Calculated properties

r²SCAN+rVV10 run on TiIr (space group Cmcm, No. 63) finished: calculated E_g = 0.00 eV [experiment: TiIr (phase not stated): band gap = 0 eV (a metal, no gap)]
HSE06 hybrid DFT run on Lu4Pt4AlGa (space group C2/m) finished: cell volume per atom = 20.0 Å3/atom